{"compound": "NbAuLi", "space_group": "Cmme, No. 67", "method": "SevenNet-0 (machine-learned potential)", "remark": "doubtful: it relaxed to a cell whose proportions differ from the given one's by over 8%", "lowest zone-center optical phonon frequency (negative if imaginary) [1/cm]": 50.72}
{"compound": "MgHfF6", "space_group": "Fm-3m", "method": "GLLB-SC", "remark": "doubtful", "harmonic mean of the directional hole effective masses [m_e]": 4.508}
{"compound": "BaSrCu2Zn2", "space_group": "P-3m1, No. 164", "method": "DFT (r2SCAN)", "remark": "doubtful", "near-Fermi-level density of states (DOS, window half-width ≈ 0.2 eV) [states/eV per atom]": 0.577}
{"compound": "Ti4N3", "space_group": "Cmmm, No. 65", "system": "-1.5% uniaxial strain along [010]", "method": "DFT (r2SCAN)", "remark": "without LO-TO splitting", "top zone-centre optical mode [1/cm]": 635}
{"compound": "ZnCdSi2P3As", "space_group": "P1", "method": "DFT (r2SCAN)", "average distance between Cd and its 4 nearest neighbours [Å]": 2.549}
{"compound": "MgLaNi2P2", "space_group": "P-3m1, No. 164", "system": "-1.5% biaxial strain in the (11-20) plane", "method": "MS0", "mean atomic volume [Å^3/atom]": 15.5}
{"compound": "Cd5STe4", "space_group": "R3m", "system": "-0.8% uniaxial strain along [1-100]", "method": "DFT (r2SCAN)", "mean atomic volume [Å^3/atom]": 33.1}
{"compound": "ZnIr2Ga", "space_group": "Fm-3m, No. 225", "system": "on the lattice of ZnCo2Ga", "method": "DFT (PBEsol)", "remark": "without LO-TO splitting", "top zone-centre optical mode [1/cm]": 308}
{"compound": "B4N3P", "space_group": "Pm", "method": "hybrid DFT (HSE06)", "calculated smallest direct gap [eV]": 2.509, "harmonic mean of the directional hole effective masses [m_e]": 0.302}
{"compound": "Mg2BeHg3Te6", "space_group": "P3m1, No. 156", "method": "PET-OMat-S (machine-learned potential)", "enthalpy of formation [eV per atom]": -0.38}
{"compound": "HfZrCTe", "space_group": "P-6m2, No. 187", "method": "DFT (PBEsol)", "lowest zone-center optical phonon frequency (negative if imaginary) [1/cm]": 76.21, "ab-plane electron-phonon resistivity at room temperature [uOhm cm]": 13.00, "300 K lattice-scattering resistivity along c [uOhm cm]": 18.23, "λ": 0.159, "mean free path of electrons at room temperature [nm]": 19.36}
{"compound": "AgAuCdGeTe4", "space_group": "I-4, No. 82", "method": "hybrid DFT (HSE06)", "harmonic mean of the directional hole effective masses [m_e]": 0.124, "enthalpy of mixing ΔH_mix from the I-4 end members Ag2CdGeTe4 and Au2CdGeTe4 [meV atom⁻¹]": -1.374}